First-principles data

crystal & symmetry & case & method & remark & result \\
\hline
alpha-quartz silica & P3₂21 & Pt-for-Si substitution (Pt(Si)), net spin 2 μB at charge 0 and 1 μB at charge -1 & HSE06 & such values missed their lab check & relaxation energy (charge 0, from the geometry of charge -1) 1.01 eV; relaxation energy (charge -1, from the geometry of charge 0) 1.02 eV \\
a-InGaZnO₄ at a low density of 4.75 g/cm³ & - & In atom (bonded to 6 O; 3.48 Å from the defect) at an O vacancy (charge +2; the missing O was bonded to 1 In, 1 Ga and 1 Zn; nearest metals Ga at 2.1 Å, In at 2.5 Å, Zn at 2.5 Å, In at 3.3 Å and Ga at 3.4 Å) & r²SCAN & such values missed their lab check, which had only other elements; a learned potential made the glass & quadrupole coupling C_Q of ¹¹⁵In -141 MHz; field-gradient asymmetry η 0.34 \\
freestanding (112)-oriented tetragonal HfO₂ (P42/nmc) thin film with a thickness of 8 cation layers & - & indexed on a 3.6 × 3.6 × 5.2 Å cell, with 2 × (O replaced by 2 F) on each face per 36 Å² cell & r2SCAN+rVV10 & not checked against measurements & energy of the crystal that it was cut from relative to the bulk monoclinic (P21/c) phase 127.8 meV per cation \\
beta-silicon nitride & P6₃/m & complex of a C-for-Si substitution and a Mg-for-Si substitution (C(Si)–Mg(Si)), charge 0, atom: Mg with 4 N at 1.93 to 2.07 Å, part of the defect & PBEsol ΔSCF on r2SCAN geometries & such values missed their lab check, which had only other elements; the frozen core may make Mg's shifts 10 to 20% too large & core-level Mg 2p binding-energy shift (relative to Mg on Si's site at charge -2) 1.85 eV \\
reaction Ru(C2H5)Cp(CO)* → RuCp(CO)* + C2H5* on Ru(10-15) & - & - & harmonic transition-state theory on rev-vdW-DF2 & this method missed its lab check on barriers; the barrier may be far too high, as the path may not begin at the reactant's lowest pose & log10 of the forward rate constant in s⁻¹ (200 °C) 6.7; log10 of the forward rate constant in s⁻¹ (300 °C) 7.9; log10 of the forward rate constant in s⁻¹ (400 °C) 8.8; log10 of the backward rate constant in s⁻¹ (300 °C, per site at unit coverages) 2.2 \\
disilicon dinitride oxide & Cmc2₁ & Ta-for-Si substitution (Ta(Si)) & r²SCAN & this charge state isn't settled & distance from the Ta atom to its nearest neighbour, O (charge +1) 1.86 Å; displacement of the Ta atom from the lattice site (charge +1) 0.12 Å; distance from the Ta atom to its nearest neighbour, O (charge 0) 1.89 Å; displacement of the Ta atom from the lattice site (charge 0) 0.24 Å; distance from the Ta atom to its nearest neighbour, O (charge -2) 1.82 Å; displacement of the Ta atom from the lattice site (charge -2) 0.70 Å \\
Cu₂O(100) with 5.6 bridging OH/nm² (model of native copper oxide) & - & reaction C6H11* + H2 → C6H12 + H* at a full inhibitor layer of 3-hexyne (bound by hexyne + H* → C6H11*; 2.8 per nm²), 1.43 nm² cell & rev-vdW-DF2//r2SCAN+rVV10 & r2SCAN+rVV10 missed its lab check on layers' densities and losses; a spin crossing wasn't calculated & activation barrier (from the adsorbed state) 1.90 eV; transition-state energy (relative to the separated reactants) 1.86 eV \\
clean Mo(110) & - & MoCl5 adsorbed on a full inhibitor layer of 1-hexyne (bound by BuCCH → C6H9* + ½ H2; 5.9 per nm²), 1.54 nm² cell & optB88-vdW//r2SCAN+rVV10 & not checked against measurements; the adsorbed precursor is ionized, so this holds only at about one per cell & molecular adsorption energy (negative if bound) -1.15 eV \\
H-terminated Ge(001)-(2×1) except at the reaction site & - & reaction Cl* + H* → HCl(g) (recombinative desorption) with one atom from each of two neighbouring top atoms that aren't dimerised (GeH-Cl and GeH-H), 2.56 nm² cell & r2SCAN+rVV10 & this method missed its lab check on barriers; a lower path may exist & activation barrier 1.94 eV; reverse barrier (from the adsorbed products) 1.53 eV \\
solution-phase reaction HF + [TiOF₃(OH)]²⁻ → H₂O + [TiOF₄]²⁻ (solvent: water) & - & - & DLPNO-CCSD(T)/CBS//B3LYP-D4 plus ωB97M-V/SMD solvation with no outer waters & not checked against measurements, and ωB97M-V/SMD's mean absolute error on binding constants is 8.1 log units & log10 of the equilibrium constant at 25 °C 10.6 \\
CH₃C(CH₂)N* → CH₃C(CH)N* + H* on Ni(111) & - & - & rev-vdW-DF2 & this method missed its lab check & activation barrier from the adsorbed reactant 0.54 eV \\
diamond cubic Si & Fd-3m & C on Si's site next to Zn on Si's site, charge 0, spin 1, about C3v symmetry, nucleus: Zn with 1 C at 2.08 Å and 3 Si at 2.55 to 2.56 Å, part of the defect, 2.55 Å from the atom with the most spin & HSE06 & the isotropic part lacks core polarization & isotropic ⁶⁷Zn hyperfine coupling a -22.6 MHz; axial ⁶⁷Zn hyperfine coupling b (A∥ = a + 2b) -4.04 MHz \\
hydroxylated α-Al₂O₃(0001) (15.3 bridging OH/nm²) & - & Cl atom (in Cl3Zr; bonded to Zr; accepting an H bond from O; Cl-Zr 2.42 Å; one of 2 alike) of the adsorbed product of the step O-H* + ZrCl4 → O-ZrCl3* + HCl, coverage 0.73 per nm² & r2SCAN ΔSCF on r2SCAN+rVV10 geometries & its lab check passed, but had no case like this; the product may have lower forms & core-level Cl 2p3/2 binding energy (from the vacuum level of the adsorbate-free surface, calibrated to one measured line) 202.80 eV \\
reaction of adsorbed NH₃ with adsorbed F to form adsorbed NH₂ and adsorbed HF on the Si-terminated (111) facet of NiSi₂ & - & - & harmonic transition-state theory on RPBE//rev-vdW-DF2 & no saddle was found on the path & log10 of the forward rate constant in s⁻¹ (200 °C, per site at unit coverages) 2.8; log10 of the forward rate constant in s⁻¹ (300 °C, per site at unit coverages) 5.0; log10 of the forward rate constant in s⁻¹ (400 °C, per site at unit coverages) 6.2 \\
amorphous In-Zn-O with In:Zn = 5:1 & - & O atom (neighbours In at 2.08 Å (which has 5 O), In at 2.21 Å (6 O), In at 2.28 Å (6 O), In at 2.61 Å (5 O); 3.07 Å from the defect) at an O vacancy holding one H (charge +1; as H on metal; the missing O was bonded to 3 In; nearest metals In at 2.1 Å, In at 2.3 Å, In at 2.5 Å, In at 3.1 Å and In at 3.2 Å) & r2SCAN ΔSCF & not checked against measurements; a learned potential made the glass; without the cell's charged background, about 0.2 eV higher per unit of positive charge & core-level O 1s binding-energy shift (relative to its element's mean in the defect-free film) -0.21 eV \\
3C-silicon carbide & - & Hf-for-Si substitution (Hf(Si)) & r2SCAN with HSE06 band edges & - & only stable charge 0.00 e \\
180° domain wall on (100) in polar orthorhombic (Pca21) ZrO₂ & - & with the tetragonal pattern reversed and the polar layers in register, at -1% biaxial strain across the polar axis & LDA on r2SCAN+rVV10 geometries & not checked against measurements & wall energy 191.4 mJ/m²; barrier for the whole wall to move one step (with oxygen crossing the cation plane) 41.3 mJ/m² \\
ZB gallium arsenide & - & F-for-As substitution (F(As)), charge +2, F relaxed off the site, no free-carrier scattering & PBEsol (partly with r2SCAN force constants) + T-matrix and Boltzmann transport & the same calculation in r2SCAN missed its lab check on dopants that give free carriers; the defect's scattering is probably a little low & lattice thermal conductivity at 300 K (1e17 defects/cm³) 35.8 W/(m K); lattice thermal conductivity at 300 K (1e18 defects/cm³) 34.8 W/(m K); lattice thermal conductivity at 300 K (1e19 defects/cm³) 28.7 W/(m K); lattice thermal conductivity at 300 K (1e20 defects/cm³) 15.1 W/(m K); lattice thermal conductivity at 300 K (1e21 defects/cm³) 5.39 W/(m K) \\
wurtzite AlN with In on 16.7% of the cation sites, with the dopants filling whole columns along c & - & stress-free, Al40In8N48 cell & r2SCAN+rVV10 & this method missed its lab check & optical permittivity perpendicular to c 4.59; optical permittivity along c 4.79 \\
H interstitial close to the Si(001)/Si₄O₅N₂ interface & - & 1.9 Å into the amorphous Si4O5N2 from interface 2, bonded to 1 N at charge +1, bonded to 1 Si at charge -1 & HSE06 & one site in one model; this method missed its lab check & isotropic Si-29 hyperfine coupling of the atom with the most spin (charge state 0) -438.2 MHz \\
amorphous Ga-Zn-O with Ga:Zn = 1:1 & - & O atom (bonded to 2 Ga and 1 Zn; 2.40 Å from the defect) at interstitial H (charge -1; as H on metal; nearest metals Zn at 1.6 Å, Zn at 1.9 Å, Ga at 2.2 Å, Ga at 3.0 Å and Ga at 3.1 Å) & r²SCAN & such values missed their lab check; a learned potential made the glass; usually not the lowest form at this charge & quadrupole coupling C_Q of ¹⁷O 4.56 MHz; field-gradient asymmetry η 0.34 \\
CH₂C(CH₂)NH* → CH₂C(CH₂)N* + H* on Cu(111) & - & - & harmonic transition-state theory on optB88-vdW//rev-vdW-DF2 & the same calculation in rev-vdW-DF2 missed its lab check on barriers & log10 of the forward rate constant in s⁻¹ (200 °C) -3.1; log10 of the forward rate constant in s⁻¹ (300 °C) -0.2; log10 of the forward rate constant in s⁻¹ (400 °C) 1.8; log10 of the backward rate constant in s⁻¹ (300 °C, per site at unit coverages) 5.1 \\
isolated Rb⁰–Rb⁰ atom pair & - & lowest electronic state found & scalar-relativistic r2SCAN & - & highest occupied orbital energy (3.5 Å apart) -2.57 eV \\
clean anatase TiO₂(101) surface & - & ordered monolayer of the thiol C4H10S (R-SH → RS* + H*, R = butyl, H* on a surface anion), 2.58 molecules per nm², 1 per cell & r2SCAN+rVV10 on rev-vdW-DF2 geometries & this kind of calculation missed its lab check; such changes were mostly too negative; protons moved, so the layer isn't quite the equation's product & change in work function on coating (the step in the vacuum level, with no band bending) -1.36 eV \\